Simulation summary

r2SCAN meta-GGA gives interstitial H in amorphous Sn-Zn oxide (Sn:Zn = 1:1) (mean over O sites bonded to 3 Sn) (remark: a learned potential made the glass; not checked against measurements) an energy relative to the average O site (charge +1) of 0.22 eV. r2SCAN meta-GGA predicts that interstitial H in amorphous In-Sn oxide (In:Sn = 9:1) (mean over O sites bonded to 4 In) (remark: a learned potential made the glass; not checked against measurements) has an energy relative to the average O site (charge +1) of 0.05 eV.